DFT results

formula; space group; system; method; calculated band gap [eV]
SrVZnF6; P312; (11-20) surface, 10.8 Å thick layer; HISS; 3.74
Bi3SeS3; P21/m; -; HSE06; 0.00
Zr4Sb2AsP; P-3m1; (11-20) surface, 7.7 Å thick layer; HSE06; 0.00
CaFeO2Cl; C2/m; -; HSE06; 2.83
ScPtSn; -; slab model of the (10-10) surface, roughly 8 Å in thickness, outermost Pt sites occupied by Cu; PBEsol; 0.00
BaFeRhAs2; I-4m2; (100) surface, 7.9 Å thick layer; HSE12; 0.00
Sn6CuAg5; R-3; -; HSE06; 0.00
Sc4In4Te7Se; R3m; -; HSE06; 0.31
Pd2CoCuIn8; I4/mmm; -; HSE12s; 0.00
Ba3MoO6; R-3; -; r2SCAN; 2.77
Ta6W2SeSTe14; Pm; -; LDA; 0.00
KZn4Bi3; R-3m; -; HSE06; 0.00